Simulation summary

r²SCAN run on FePd6Au3 (P21/m, no. 11) finished: formation energy = -0.13 eV/atom
r²SCAN run on Y2RhCu3 (Fmmm) finished: width of hyperbolic range = 0.00 eV, mean interband ε2 from 800 to 2500 nm = 33